Zr15CeO32 [P1] | PBE0 | ΔHf -3.60 eV/atom
Al2GeSe [I-42d] | r2SCAN+rVV10 | ΔHf -0.42 eV/atom
Ta2Pb2O7 [Cmc2_1] | HSE06 | ΔHf -2.31 eV/atom
Bi4Au2K [P4_2/mnm] | r2SCAN+rVV10 | ΔHf -0.12 eV/atom
CdSb2S4 [C2/m] | r2SCAN+rVV10 | ΔHf -0.44 eV/atom
Zn4Se3S [R3m] | r²SCAN | ΔHf -0.87 eV/atom
ReCrTa2 [Fm-3m], no spin | r²SCAN | ΔHf -0.23 eV/atom
CuSrP [P6_3/mmc] | HSE06 | ΔHf -0.94 eV/atom
Sr3PdSb2 [Pnma] | r²SCAN | ΔHf -1.15 eV/atom
GdN [Fm-3m] | r2SCAN+rVV10 | ΔHf -1.86 eV/atom; vs observed: formation enthalpy = -331 kJ/mol (rock salt)
As4Te3S3 [Cm] | r2SCAN+rVV10 | ΔHf -0.05 eV/atom
AlCo3Fe2 [P-3m1] | r²SCAN | ΔHf -0.34 eV/atom